Calculated properties

Compound	Symmetry	Case	Functional	Remark	Calculated lowest direct band-gap energy E_dir [eV]	expt.
rhombohedral LiPO3 (lithium metaphosphate)	R3m	-	PBE0@PBE	-	6.039	-
cubic La2O3	Ia-3	+0.8% biaxial strain in the (111) plane	HSE06@PBE	-	5.286	La2O3 (C-form, Ia-3): optical gap = 5.6 eV (film, onset of strong absorption, UV absorption edge)
B2NP	R3m	-	AM05	doubtful: the gap is so narrow that the bands may be crossed or inverted	1.326	-
monoclinic W4Se7Te	Cm	+2.4% biaxial strain in the (100) plane, other dimensions held	GFN1-xTB (tight binding)	-	1.527	-